Computed values

| compound | system | theory | remark | result |
|---|---|---|---|---|
| 180° domain wall on (010) in polar orthorhombic (Pca21) Hf0.5Zr0.5O2 | with the tetragonal pattern kept and the polar layers in register, cations ordered in planes that alternate along c | LDA on r2SCAN+rVV10 geometries | not checked against measurements | domain-wall energy 397.3 mJ/m²; Em of the whole wall for one step, with O retained in its cation tetrahedron 23.6 mJ/m² |
| the 180° domain wall on (21-30) in wurtzite Al0.954Sc0.046N | an IDB* with a kink every 2½ cells, whose step moves those kinks, one random arrangement of 216 sites | PBEsol on r2SCAN+rVV10 geometries | not checked against measurements | domain-wall energy 254 mJ/m² |